First-principles data

## I10NiY6 in P-1, Hf-on-Y substitution (Hf_Y) (site 1 of 3), 1 in 12
AM05 results
calculated widest gap near the Fermi level: 0.469 eV
calculated gap between filled and empty levels: 0.000 eV